Formula & Space group & Case & Method & net magnetic moment μ [μ_B/atom] \\
\hline
BaCaRu2O6 & Imm2, orthorhombic & on the lattice of BaSrRu2O6 & GGA-PBE & 0.39 \\